crystal  symmetry  functional  enthalpy of formation [eV/atom]
CsKAgSb  P21/m  vdW-DF-cx  -0.48